Simulation summary

Compound	Symmetry	Case	Functional	Remark	Result
Y3Cu4Si2	C2/m	(001) surface, 15.3 Å film	r2SCAN	doubtful: the cells may differ in a second way, such as a distortion that only some of them made, so their differences needn't come from the stated change	work function Φ 3.04 eV
FePdPt4	P4/mmm	-	PBEsol	-	B0 251 GPa
Sr4RuFeO8	Cmmm	neutral O vacancy (next to 1 Fe), 28-atom cell, from the pure elements	OFR2	doubtful: it includes the strain energy of another functional's geometry	formation enthalpy 3.10 eV
B2Fe	P6_3/mmc	(10-10) surface, 4.8 Å film	PBEsol	-	mean nearest-neighbour (NN) spacing 1.796 Å; slab thickness between the outermost nuclei 2.988 Å; shortest interatomic distance d_min 1.690 Å
CuTe8V4	F-43m	(001) surface, 10.7 Å film	HSE06	-	DOS within ~0.2 eV of EF 0.301 states/eV per atom; spin polarization near the Fermi level 6.62 %; maximum local spin moment 2.109 μ_B
FeMnSn4	I422	(100) surface, 12.9 Å film	PBEsol	-	work function Φ 4.32 eV
MgO4V2	I4_1/amd	Cd_{V}, 1 in 8	HSE06	-	total spin moment per cell 1 μ_B; maximum local spin moment 1.648 μ_B
Ta4NbW11	P-4m2	neutral Ta vacancy (next to 8 W), 32-atom cell, from the pure elements	r²SCAN+SOC	doubtful: it includes the strain energy of another functional's geometry	formation enthalpy 4.65 eV
Ag3Al4Ca2Mg	P-4m2	neutral Al_{Ag} (5-fold site), 30-atom cell, from the pure elements	PET-MAD-S 1.6 (machine-learned potential)	-	formation enthalpy -0.02 eV
CO3Sr	Imm2	Si_{C}, 1 in 8	SCAN	doubtful: it includes the strain energy of another functional's geometry	substitution energy E_sub -1.73 eV
B2Fe3Pu	P6/mmm	La_{Pu}, 25% La	r2SCAN	doubtful: the cells may be in different spin or electronic states, so their differences needn't come from the stated change	DOS within ~0.4 eV of EF 1.016 states/eV per atom; spin polarization near the Fermi level 28.95 %; total spin moment per cell 19 μ_B; maximum local spin moment 5.056 μ_B
orthorhombic S2Si	-	Ir_{Si}, 1 in 16	rVV10	-	substitution energy E_sub 3.08 eV
CdMgSe3Zn	P3m1	-	PBEsol	-	theoretical max. energy gap near EF 0.974 eV; theoretical ε(lowest unoccupied) − ε(highest occupied) 0.974 eV
Pt3Se4Te2	-	neutral V_{Se} (site 1 of 4) in a sheet, 27-atom cell, from the pure elements	PET-OMat-S (machine-learned potential)	-	formation enthalpy 1.70 eV
YScIr	P-62m	-	PBEsol	without LO-TO splitting	ω_max(Γ) 272 1/cm
Al2As3Ga3P2	Cm	neutral Al_{As} (next to 3 Al and 1 Ga), 30-atom cell, from the pure elements	LDA	doubtful: it includes the strain energy of another functional's geometry	formation enthalpy 3.48 eV
Sc3InGaN5	Imm2	-	HISS	-	theoretical lowest direct bandgap 2.855 eV
Ga3N2P	Cmc2_1	(010) surface, 8.8 Å film	HSE06	-	surface energy γ 1.16 J m-2
GaNi2Y2	Immm	-	r2SCAN	-	DOS within ~0.4 eV of EF 0.698 states/eV per atom
AgInTiZn	P4mm	(110) surface, 8.4 Å film	HSE06	-	work function Φ 4.24 eV
CdAl2S3Se	P1	Br substituting for Se, 1 in 5	r2SCAN	-	length of lattice vector a 5.730 Å; cell length b 5.818 Å; lattice parameter c 6.455 Å; average bond length at the dopant site (3 nearest neighbors) 2.707 Å; ΔV_atom/V_atom 2.308 %
Ti2NbIn	Fm-3m	(110) surface, 9.2 Å film	r2SCAN	-	mean nearest-neighbour (NN) spacing 2.749 Å; slab thickness between the outermost nuclei 7.231 Å; shortest interatomic distance d_min 2.704 Å
Ga3Al4N7	C2/m	neutral Al vacancy (site 1 of 2), 42-atom cell, from the pure elements	r2SCAN	-	formation enthalpy 7.64 eV
MgZrRhIn	F-43m	(110) surface, 7.0 Å film	r²SCAN+SOC	-	surface energy γ 1.44 J m-2
Ag2GeK2S4	Fddd	-	LDA	doubtful: it includes the strain energy of another functional's geometry	heat of formation -0.74 eV atom⁻¹
Ca2Pt4SnSi3	P-4m2	neutral Si vacancy (5-fold site), 30-atom cell, from the pure elements	PBEsol	-	formation enthalpy 2.53 eV
F5H3Ti4	P-43m	-	r2SCAN	-	DOS within ~0.4 eV of EF 0.702 states/eV per atom
AsSc3Te2	C2/c	-	r2SCAN	-	length of lattice vector a 7.125 Å; cell length b 12.17 Å; lattice parameter c 7.013 Å
Ta3Cr	P4/mmm	-	vdW-DF2	-	DOS within ~0.4 eV of EF 1.166 states/eV per atom
HgGa4As4S	R3m	(11-20) surface, 6.0 Å film	r2SCAN	-	EA 4.58 eV
Ca2Pt3Sb	R-3m	neutral Sb_{Pt}, 24-atom cell, from the pure elements	PBEsol	doubtful	formation enthalpy 1.16 eV
As3Bi	R-3m	-	r2SCAN	doubtful: it relaxed to a cell whose proportions differ from the given one's by over 8%	DOS within ~0.4 eV of EF 0.171 states/eV per atom